| Crystal | Space group | Functional | Calculated smallest direct gap [eV] |
|---|---|---|---|
| NaAg₂InCl₆ | R3 | RS-DDH | 4.498 |
| PdSO4 | C2/c | DFT-LDA | 1.119 |